First-principles data

Q: What does HSE06 on r2SCAN+rVV10 geometries give for O-deficient, Y-doped monoclinic ZrO2 (P21/c), 12.5% of cation sites holding Y and 3.12% of O sites empty for charge neutrality (εxx = εyy = 0% referred to the polar phase's (001) plane, this phase's own lowest-energy orientation, one SQS realization, Zr28Y4O62) (remark: not checked against measurements; a more distorted form of the stress-free polar phase is lower)?
A: The highest occupied state relative to that of the polar Pca2_1 film (anion alignment) is -0.09 eV and the CBM position referenced to the CBM of the polar Pca21 film, using anion alignment is 0.03 eV.

Task: estimate the LAK on r2SCAN geometries result for an H atom (of a hydroxyl; nearest O at 1.015 and 1.53 Å; its O has Zn at 2.04 Å (which has 4 O), Zn at 2.14 Å (5 O), In at 2.21 Å (6 O)) at interstitial H (charge -1; as a hydroxyl; nearest metals Zn at 2.3 Å, Zn at 2.5 Å, Zn at 2.7 Å, In at 2.7 Å and In at 2.7 Å) in a-InZnO (In:Zn = 1:3) (remark: such values missed their lab check, which had only other elements; a learned potential made the glass; it may ionize in a larger cell; metals trap two of the electrons, and in HSE06 such forms are almost never as stable as charge +1).
Answer: ²H quadrupole coupling constant C_Q 0.156 MHz and EFG asymmetry parameter η 0.04

Task: estimate the r2SCAN+rVV10 result for layered hexagonal (held flat) Al0.75Sc0.25N with Zn on 8.33% of the cation sites and Ti on 8.33% of the cation sites (stress-free, one quasi-random Al28Sc12Ti4Zn4N48 cell).
Answer: average AIM (Bader) charge of Al 2.51 e, average AIM (Bader) charge of Ti 2.06 e, average AIM (Bader) charge of Sc 1.88 e, average AIM (Bader) charge of Zn 1.13 e and average AIM (Bader) charge of N -2.20 e

Task: estimate the HSE06 on r2SCAN geometries result for an In atom (with a share of the trapped electrons; neighbours O at 2.19, 2.21, 2.26, 2.29 and 2.44 Å; nearest metal Ga at 2.58 Å; 2.74 Å from the defect) at interstitial H (charge -1; as a hydroxyl; nearest metals Ga at 2.4 Å, In at 2.7 Å, Ga at 2.8 Å, Ga at 3.1 Å and Ga at 3.2 Å) in a-InGaO (In:Ga = 1:2) (remark: such values missed their lab check, which had only other elements; a learned potential made the glass; metals trap two of the electrons, and in HSE06 such forms are almost never as stable as charge +1; includes a lasting rearrangement of the glass).
Answer: ¹¹⁵In quadrupolar coupling constant C_Q -195 MHz and EFG asymmetry parameter η 0.76

Task: estimate the r2SCAN + one-dimensional multiphonon theory with HSE06 coupling result for C on O's site in wurtzite ZnO [P63mc] (net spin 3 μB at charge +1 and 2 μB at charge 0) (remark: one charge is never the lowest (negative U); from an extrapolated curve; other routes probably dominate; depends on where the coupling is taken; such values missed their lab check badly, and real capture can be far faster).
Answer: electron trapping cross-section at 300 K, direct multiphonon mechanism, trap charge +1 before capture 8.2e-17 cm²

Task: estimate the r2SCAN meta-GGA result for H_i-C_O in hafnium oxide [No. 29] (charge +3, at a 3-fold site of O, C1 symmetry, local vibrational mode: the 3rd highest of 5, a bend or wag of H across its bond to C).
Answer: harmonic vibrational wavenumber 1203 cm-1 and harmonic wavenumber ν̃ with the defect's carbon-12 atom replaced by carbon-13 1194 cm-1

Q: What does r2SCAN+rVV10 give for 3-atom Mg nucleus on a Mo(110) substrate (most stable flat-lying geometry)?
A: The minimum Mg–Mg distance within the cluster is 3.21 angstrom, the minimum distance to surface Mo atoms is 2.75 angstrom, the Σq_Bader over the cluster atoms is 3.24 e, the μ_spin(cluster), Hirshfeld is 0.0 μB and the metal–support adhesion energy of the whole cluster, with the free cluster held in its adsorbed shape (positive if bound) is 6.87 eV.

Task: estimate the r2SCAN+rVV10 result for the removal of one surface atom as H2O(g) on surface obtained by adsorbing 7.7 HBr per nm² on bare a-InGaZnO4 (surface area of 1.16 nm² per cell) (remark: not checked against measurements; a rebuilt layer, which a real surface needn't reach; an upper bound; one patch of a glass that a learned potential made).
Answer: lowest removal energy found among the sites, with any ligands supplied by the surface 1.04 eV

Task: estimate the harmonic transition-state theory on r2SCAN+rVV10//rev-vdW-DF2 result for Ir(cyclo[C(CHCH3)CHCHCHCH])(chd)* → Ir(chd)* + cyclo[C(CHCH3)CHCHCHCH]* on Ir(111) (chd: 1,3-cyclohexadiene) (remark: the same calculation in rev-vdW-DF2 missed its lab check on barriers; an adsorbate's ring lies on the surface, and has nearly left its metal).
Answer: log10 k_fwd (s⁻¹) at 200 °C 7.5, log10 k_fwd (s⁻¹) at 300 °C 8.7 and log10 k_fwd (s⁻¹) at 400 °C 9.5

Task: estimate the r2SCAN ΔSCF on r2SCAN+rVV10 geometries result for a B atom (bonded to 3 F, and to O of the surface) of intact adsorbed BF3 on bare MgO(100) surface (surface coverage 0.71 nm⁻²) (remark: not checked against measurements).
Answer: XPS chemical shift of B 1s vs. B bonded to 3 F in BF3(g) -4.15 eV, initial-state term of ΔEB(B 1s) relative to B attached to 3 F in BF3 gas -1.85 eV and final-state contribution to the B 1s core-level shift relative to B bonded to 3 F in gas-phase BF3 -2.30 eV

Task: estimate the r2SCAN meta-GGA result for platinum cobalt oxide [No. 166] (delafossite structure, in shear on (0001) along [01-10], other stresses relaxed).
Answer: effective elastic constant of the slowest sound wave at shear strain γ = 35% 41.2 GPa

Q: What does r2SCAN meta-GGA give for interstitial H near the interface of Al2O3 on cation-terminated In0.5Ga0.5As(001) (0.4 Å into the amorphous Al2O3 from interface 1, the upper cation-terminated (001) face of In0.5Ga0.5As against Al2O3, bonded to 1 O at charge +1, bonded to 1 In at charge -1) (remark: one site in one model; one charge is only metastable; includes a wider rearrangement of the stack; the H stays a proton, with its electrons on the stack's own atoms; not converged with the cell's size; a charge may be bound only by the small cell; the same calculation in HSE06 missed its lab check)?
A: The defect transition level (0/-1) above EV of In0.5Ga0.5As is 0.53 eV.

Q: What does r2SCAN-D4//ωB97X-D3(BJ) give for the gas-phase silylation TaH3Cp2 + SiH4 → TaH3(SiH3)Cp + CpH (remark: not checked against measurements)?
A: The reaction enthalpy ΔHr (298 K) is 260.8 kJ/mol.

Task: estimate the ωB97X-D3(BJ) result for the product complex (PC) of the gas-phase ligand-exchange reaction PtCl2(CO)2 + Al(N(CH3)2)3 ⟶ Pt(N(CH3)2)Cl(CO)2 + Al(N(CH3)2)2Cl (in the singlet electronic state).
Answer: entropy with respect to the infinitely separated reactants (298 K, 1 bar) -198.6 J/(mol K), length of the extra platinum-nitrogen bond connecting the two reaction partners 2.10 angstrom, Mayer bond order of the additional Pt–N bond between the two reactants 0.49, length of the extra chlorine-aluminum bond connecting the two reaction partners 2.15 angstrom, Mayer bond order of the additional Cl–Al bond between the two reactants 1.01 and Hirshfeld charge of the first reactant fragment 0.12 e

Q: What does HSE06 hybrid DFT give for Nb_Zr-Cl_O in baddeleyite (zirconia) (charge +1, spin 1/2, on the O site with 3 Zr at a mean 2.09 Å, about C1 symmetry, nucleus: Cl with 1 Nb at 2.37 Å, 2 Zr at 2.45 to 2.62 Å and 3 O at 2.63 to 2.70 Å, part of the defect, 2.37 Å from the atom with the most spin) (remark: the isotropic part lacks core polarization; in a test radical the isotropic part was over 25% off the all-electron value)?
A: The Fermi contact term for ³⁵Cl is -5.39 MHz and the ³⁵Cl dipolar hyperfine constant T (A∥ = a_iso + 2T) is 1.75 MHz.

Q: What does one-shot HSE06 on r2SCAN+rVV10 orbitals and geometries give for a free-standing (110) film of 6 cation layers cut from rutile (P42/mnm) GeO2 (2×1 cell, bare, doped with 1 Hf for Ge per 36 Å² cell, dopants in the outermost cation layer) (remark: not checked against measurements; the k-mesh can miss a band edge)?
A: The ionisation energy at the face closer to the dopants is 8.71 eV, the ionization potential on the side away from the dopants is 8.95 eV, the electron affinity of the surface near the dopants is 5.52 eV, the depth of the conduction band minimum below the vacuum level of the far face is 5.76 eV and the theoretical Eg (counting any surface states) is 3.19 eV.

Task: estimate the r2SCAN ΔSCF result for F_O-F_O in C-type yttrium oxide (charge 0, atom: F with 4 Y at 2.28 to 2.56 Å, 1 F at 2.48 Å and 3 O at 2.77 to 2.88 Å, part of the defect) (remark: such values missed their lab check, which had only other elements).
Answer: F 1s core-level shift with respect to F_O in the +1 charge state -0.53 eV, F 1s initial-state CLS vs. F_O (q = +1) -0.54 eV and final-state relaxation contribution to the F 1s BE shift (reference: F on the O sublattice at charge +1) 0.01 eV

Q: What does rev-vdW-DF2 give for the reaction AlH3(N(CH3)3)* → AlH3* + N(CH3)3* on Al/Co-terminated CoAl(110) precovered with 6.6 Cl per nm² (0.91 nm² cell) (remark: this method missed its lab check on clean surfaces' barriers; the layer rearranges into a higher form than its reference, and a lower one may exist; no saddle was found on the path)?
A: The ΔE_max of the proposed path vs. adsorbed reactant is 0.97 eV.

Task: estimate the harmonic transition-state theory on RPBE//rev-vdW-DF2 result for Si2Cl6* → SiCl2SiCl3* + Cl* on Co/Si-terminated CoSi(100) with 1.3 iPr-amd per nm² (1.56 nm² cell, iPr-amd: N,N'-diisopropylacetamidinate) (remark: may be too fast, as any rise to the separated fragments isn't counted; the reactant is unbound in this method, so this means little).
Answer: log10 k_fwd (s⁻¹) at 200 °C 11.9, log10 k_fwd (s⁻¹) at 300 °C 12.0 and log10 k_fwd (s⁻¹) at 400 °C 12.1

Q: What does r2SCAN+rVV10 give for the reaction O-GaEt2* + N2O → O-GaEt(OEt)* + N2 (oxidant's insertion; following O-H* + GaEt3 → O-GaEt2* + C2H6; the grafted Ga is bonded to one O and one OH of the surface) on hydroxylated β-Ga2O3(010), with 5.8 terminal OH and 5.8 bridging OH per nm² (1.37 nm² cell)?
A: The transition-state Bader charge of the reacting Ga atom is 1.63 e, the transition-state Bader charge of the reacting C atom is -0.23 e, the transition-state Bader charge of the reacting N atom is 0.09 e and the transition-state Bader charge of the reacting O atom is -0.57 e.

Q: What does G0W0@ωB97X-D3(BJ)//ωB97X-D3(BJ) give for gaseous SiMe2Cl (name: chlorodimethylsilicon) (remark: not checked against measurements)?
A: The BE of occupied level 1 (levels counted from the highest, degeneracies grouped) is 8.2 eV, the BE of occupied level 2 (levels counted from the highest, degeneracies grouped) is 11.1 eV, the BE of occupied level 3 (levels counted from the highest, degeneracies grouped) is 11.8 eV, the BE of occupied level 4 (levels counted from the highest, degeneracies grouped) is 12.1 eV, the BE of occupied level 5 (levels counted from the highest, degeneracies grouped) is 12.5 eV and the BE of occupied level 6 (levels counted from the highest, degeneracies grouped) is 12.9 eV.

Q: What does r2SCAN+rVV10 give for the reaction O-WCl4* + H2 → O-WHCl3* + HCl (co-reactant's ligand exchange; following O-H* + WCl5 → O-WCl4* + HCl; the grafted W is bonded to one O and one OH of the surface) on hydroxylated α-cristobalite SiO2(101) with 4.9 single silanols per nm² (A = 1.63 nm² per surface cell)?
A: The ZPE(TS) − ZPE(adsorbed state) is 0.01 eV, the zero-point vibrational energy (ZPVE) correction to the TS energy, relative to the separated reactants is 0.07 eV, the zero-point vibrational energy (ZPVE) correction to the adsorption energy of the reactant before it reacts is 0.07 eV and the zero-point vibrational energy (ZPVE) correction to the reaction energy between separated reactants and separated products is 0.05 eV.

Q: What does DFT-LDA give for polar orthorhombic (Pca21) HfO2 with Pr on 18.8% of the cation sites and compensating vacancies on 4.69% of the O sites (stress-free, one quasi-random Hf26Pr6O61 cell, single domain, axis 1 the long one and 3 along the polarization as counted from fluorite) (remark: not checked against measurements; the polar phase is strongly distorted)?
A: The piezoelectric coefficient e33 is -0.86 C/m², the piezoelectric coefficient e31 is -0.66 C/m², the piezoelectric coefficient e32 is -0.47 C/m², the piezoelectric coefficient e15 is 0.12 C/m² and the piezoelectric coefficient e24 is 0.47 C/m².

Task: estimate the r2SCAN meta-GGA result for an O atom (bonded to 3 Ga; 3.09 Å from the defect) at interstitial H (charge -1; as a hydroxyl; nearest metals Ga at 2.4 Å, Ga at 2.5 Å, Ga at 2.8 Å, Ga at 3.0 Å and Ga at 3.2 Å) in a-GaZnO (Ga:Zn = 5:1) (remark: not checked against measurements; a learned potential made the glass; metals trap two of the electrons; includes a lasting rearrangement of the glass; without the cell's charged background, about 0.2 eV higher per unit of positive charge; with the core hole its sign may differ).
Answer: ΔEB(O 1s, initial state) with respect to the pristine-film O average -0.12 eV and initial-state contribution to the O 1s binding energy shift, referenced to the same atom with no defect present 0.17 eV